Calculated properties

When IrNi5Zn4 (P4/mmm) is calculated with vdW-DF2, the electronic density of states near the Fermi level (within about 0.2 eV) is 0.602 states/eV per atom.